{"formula": "BaGe2MgZn2", "sg": "P-3m1, No. 164", "xc": "r²SCAN", "Ba 5d PDOS at EF (states/eV/Ba atom)": 0.21, "Zn 3d PDOS at EF (states/eV/Zn atom)": 0.009, "Ge 4s PDOS at EF (states/eV/Ge atom)": 0.020, "Ge 4p PDOS at EF (states/eV/Ge atom)": 0.21}